Calculated properties

r2SCAN+rVV10 gives Ba₂Rh (space group P6₃mc) a states at the Fermi level of 0.47 per eV per atom.
r2SCAN+rVV10 predicts that Pt₃Se₄ (space group R3̄m) has a lowest plasmon of 20.94 eV and a width of hyperbolic range of 0.00 eV.
HSE06 + SOC predicts that conduction-band electrons in BaCaSi (space group Pnma) has a Seebeck coefficient at 300 K (doping 1e+21 per cm³) of -33 μV/K.
r2SCAN + SOC gives ordered Mg₀.₂Cd₀.₈Se (space group R3m) a undoped conductivity over relaxation time (600 K) of 2.7e-05 ×10¹⁸ per Ω m s.
DFT (r2SCAN) predicts that amorphous Ti₀.₈Ga₀.₂O₁.₉ in contact with InGaAs₂ (remark: a learned potential made the glass; this method failed its lab check) has an insulator density of 3.468 g/cm³ and an insulator's optical permittivity of 4.238.
HSE06 + SOC gives TlBa2SbO6 (space group Fm-3m) a undoped conductivity over relaxation time (600 K) of 0.00032 ×10¹⁸ per Ω m s.
r2SCAN + SOC predicts that ordered Sb₂Se₀.₇₅S₂.₂₅ (space group P1̄) (remark: The undoped crystal's own electrons and holes change the coefficient by 10 μV/K or more up to 10¹⁸ per cm³ at 900 K, and the second set's often at heavier doping and lower temperature too. Those values hang on the gap, and on giving electrons and holes the same relaxation time. r2SCAN usually makes a gap too narrow. In the DFT code and without spin-orbit coupling, HSE06 gives these bands a gap of 1.68 eV) has a undoped Seebeck coefficient (second, 600 K) of 12 μV/K and a undoped Seebeck coefficient (third, 600 K) of 32 μV/K.
DFT (r2SCAN) gives the 197Au Mössbauer spectrum of Pd2Pt3Au (space group C2/m) a quadrupole splitting (Au) of 0.12 mm/s, a field gradient Vzz (Au) of 1.12 ×10²¹ V/m² and a field gradient's asymmetry (Au) of 0.46.
r2SCAN+rVV10 gives a film of tetragonal Ni₂B(110) on cubic Ge(111) (remark: this method failed a lab check: work of separation) a work of separation of 3.36 J/m².
r2SCAN with HSE06 band edges gives a W_Nb center in barium aluminum niobate (Ba₂AlNbO₆) (space group Fm3̄m) (remark: further charges may be stable) a zero phonon line (hole capture at charge 0) of 3.80 eV, a relaxation energy (hole capture at charge 0) of 0.97 eV, a mean phonon energy (hole capture at charge 0) of 79 meV, an emission peak if radiative (hole capture at charge 0) of 2.82 eV and an emission width at 300 K (hole capture at charge 0) of 0.68 eV.
DFT (r2SCAN) predicts that Ca2RuAuN (space group P4/mmm) has a field gradient Vzz (Au) of 12.1 ×10²¹ V/m², a field gradient's asymmetry (Au) of 0.00, a quadrupole coupling size (Au) of 160 MHz and a highest NQR line (Au) of 80.2 MHz.
r2SCAN + SOC predicts that holes in the valence band of K₅La₄Si₄O₁₆F (space group I4̄) (remark: The holes are so heavy that they may hop rather than move in bands, which the calculation assumes) has a highest power factor over relaxation time (300 K) of 7.2 ×10¹⁰ W/(m K² s), a highest power factor over relaxation time (600 K) of 9.2 ×10¹⁰ W/(m K² s) and a highest power factor over relaxation time (900 K) of 11 ×10¹⁰ W/(m K² s).
DFT (r2SCAN) predicts that LaIr₂B₂C (space group I4/mmm) has a field gradient Vzz (C) of -2.39 ×10²¹ V/m².
r2SCAN + SOC predicts that CoPd2Pt6 (space group P-6m2) has a magnetic anisotropy constant of 4.01 MJ/m³ and a magnetic anisotropy energy of 3.4 meV per magnetic atom.
hybrid DFT (HSE06) predicts that NaCaMnBr6 (space group P312) has a sizes of the largest moments within atomic spheres (Mn) of 4.18 μB and a sizes of the largest moments within atomic spheres (Br) of 0.13 μB.
r2SCAN+U shifted to the HSE06 gap gives CeMoF6 (space group P312) a refractive index at 589 nm (across c) of 1.50 and a refractive index at 589 nm (along c) of 1.52.
DFT (r2SCAN) gives LaAuSi₃ (space group P2/m) a quadrupole coupling size (Au) of 195 MHz and a highest NQR line (Au) of 98.0 MHz.
r2SCAN+rVV10 gives BaAu₂AlSe₄ (space group I222) a field gradient Vzz (Au) of -21.8 ×10²¹ V/m² and a field gradient's asymmetry (Au) of 0.12.
r2SCAN+U predicts that MnSnO₄ (space group I4̄m2) has a vibrational entropy (50 K) of 4.8 J/(mol K).
DFT (r2SCAN) predicts that CsNaBiF₆ (space group P3̄1c) has a volume of 22.0 Å³/atom.
r2SCAN with HSE06 band edges gives a Cl_O center in tetragonal dizinc titanate (position 8d, fractional coordinates 0.02, 0.26, 0.25, growth limit with the lowest E_form for this defect) (remark: further charges may be stable) a formation energy with Fermi level in mid gap of 0.16 eV.
DFT (r2SCAN) gives Pd₁₄AuZn (space group Amm2) a field gradient Vzz (Au) of 8.42 ×10²¹ V/m², a field gradient's asymmetry (Au) of 0.25, a quadrupole coupling size (Au) of 111 MHz and a highest NQR line (Au) of 56.3 MHz.
DFT (r2SCAN) gives Zr₂Au₂Zn₁₅ (space group R3̄m) a quadrupole coupling size (Au) of 51.7 MHz and a highest NQR line (Au) of 25.9 MHz.
DFT (r2SCAN) gives TaV₂Co₅ (space group I4/mmm) a spin wave stiffness of 290 meV Å² and an exchange stiffness of 9.6 pJ/m.